Computed values

Task: estimate the r2SCAN+rVV10 result for the reaction MoOCl4 → MoOCl4(Cl)* (in which the surface's Si-Cl bond parts, with what it took from the surface in brackets) on (101) surface of α-cristobalite SiO2 with an areal chlorine density of 4.9 nm⁻² (1.63 nm² periodic slab model).
Answer: Bader charge of the reacting Si atom at the transition state 3.30 e, Bader charge of the reacting Cl atom at the transition state -0.65 e, Bader charge of the reacting Mo atom at the transition state 2.38 e and Bader charge of the reacting O atom at the transition state -0.95 e